Calculated properties

* HfZr2Pd (space group P4/mmm): PBEsol ΔEf -0.4 eV atom⁻¹
* tetragonal BaCaAlAu2 (space group I-4m2): MS2 (remark: doubtful: it includes the strain energy of another functional's geometry) ΔEf -0.5 eV atom⁻¹
* monoclinic Ti6C3N2 (space group C2/m): PBEsol ΔEf -1.3 eV atom⁻¹
* tetragonal Sr2Cu2HgO2Se2 (space group I4/mmm): PBEsol ΔEf -1.1 eV atom⁻¹
* La4O (space group Pm-3m): MACE-MPA-0 (machine-learned potential) ΔEf -1.2 eV atom⁻¹
* rhombohedral In2Ga2P3Bi (space group R3m): PET-OMAD-S (machine-learned potential) ΔEf -0.1 eV atom⁻¹
* CsLiS (space group P4/nmm): LAK ΔEf -1.4 eV atom⁻¹
* Mo4AlC2As (space group P-6m2): rVV10 (remark: doubtful: it includes the strain energy of another functional's geometry) ΔEf 0.0 eV atom⁻¹
* orthorhombic Ga2Al2PN3 (space group Pmm2): PBEsol ΔEf -0.7 eV atom⁻¹
* cubic Mo2Ru (space group Fd-3m): PBEsol ΔEf 0.4 eV atom⁻¹
* tetragonal MgGeN2 (space group I-42d): WC ΔEf -0.8 eV atom⁻¹
* tetragonal AuAg2In (space group P4/mmm): r2SCAN ΔEf -0.1 eV atom⁻¹
* LuInB2O6 (space group R-3): PBEsol+D3 (remark: doubtful: it includes the strain energy of another functional's geometry) ΔEf -2.7 eV atom⁻¹
* monoclinic Na3ScP2O8 (space group C2/m): BLYP (remark: doubtful: it includes the strain energy of another functional's geometry) ΔEf -2.6 eV atom⁻¹
* trigonal Si11C (space group P3m1): r2SCAN ΔEf 0.2 eV atom⁻¹
* TaVMoRh (space group F-43m): LDA ΔEf -0.2 eV atom⁻¹
* Sc4Te3SeS3 (space group C2): PET-OMAD-S+D3(BJ) (machine-learned potential) ΔEf -1.6 eV atom⁻¹
* rhombohedral TiInSeS (space group R3m): r2SCAN ΔEf -1.1 eV atom⁻¹
* rhombohedral Li2NbPO6 (space group R-3): HSE06 ΔEf -2.3 eV atom⁻¹
* tetragonal Cs3Au2Br (space group P4/mmm): MACE-MPA-0 (machine-learned potential) ΔEf -0.9 eV atom⁻¹
* Sr2Co3Ge (space group R-3m): HSE06 (remark: doubtful: the cell isn't fully relaxed) ΔEf 0.0 eV atom⁻¹
* monoclinic Ga3SbS3 (space group Cm): r2SCAN+SOC (remark: doubtful: it includes the strain energy of another functional's geometry) ΔEf -0.6 eV atom⁻¹
* InAl3As3Sb (space group P3m1): LDA ΔEf -0.3 eV atom⁻¹
* trigonal HfNbInC (space group P-3m1): r2SCAN ΔEf -0.7 eV atom⁻¹
* rhombohedral La2AsTe (space group R-3m): LDA ΔEf -1.6 eV atom⁻¹
* ZrPtSi (space group Pnma): LDA (remark: doubtful: it includes the strain energy of another functional's geometry) ΔEf -1.2 eV atom⁻¹
* tetragonal Pd5AgS (space group P4/mmm): r2SCAN ΔEf -0.2 eV atom⁻¹
* tetragonal LiBS2 (space group I-42d): SevenNet-0+D3(BJ) (machine-learned potential) ΔEf -0.9 eV atom⁻¹
* tetragonal AlRh2NiC (space group P4/mmm): MACE-MPA-0 (machine-learned potential) ΔEf -0.3 eV atom⁻¹
* Sb2S2Se (space group R-3m): LDA ΔEf -0.3 eV atom⁻¹
* cubic Cr6AlGe (space group Pm-3): r2SCAN (remark: doubtful: the reference from which the result counts may be unsound) ΔEf 0.1 eV atom⁻¹
* YRu2GeAs (space group I4mm): SG4 ΔEf -0.8 eV atom⁻¹